Calculated properties

[HSE06 on r2SCAN geometries] amorphous InGaZnO4 of low density (5.53 g/cm³), Ga atom (bonded to 4 O at 1.83 to 1.90 Å) (the higher in coupling of 2 such), defect-free, quenched sample 5 (remark: such values missed their lab check; a learned potential made the glass; the sign means little, as η is near 1): ⁷¹Ga quadrupole coupling C_Q (eQV_zz/h) = -10.7 MHz
[HSE06 on r2SCAN geometries] Ga₂O₃ (amorphous), Ga atom (bonded to 5 O at 1.88 to 2.06 Å), defect-free, quenched sample 4 (remark: such values missed their lab check; a learned potential made the glass): ⁷¹Ga quadrupole coupling C_Q (eQV_zz/h) = 17.5 MHz